1. amorphous InGaZnO4, O atom (bonded to 1 In, 1 Ga and 1 Zn; 1.94 Å from the defect) at interstitial H (charge +1; as a hydroxyl; nearest metals Ga at 2.3 Å, Zn at 2.5 Å, Zn at 2.5 Å, In at 2.6 Å and Zn at 2.7 Å): r2SCAN (remark: such values missed their lab check; a learned potential made the glass) oxygen-17 quadrupolar coupling C_Q 5.04 MHz, η (EFG) 0.55